First-principles data

* Cu2Ga2STe3 (C2, monoclinic), Pb-for-Cu substitution, 1 in every 8 substituted: LDA calculated energy gap between occupied and unoccupied states 0.000 eV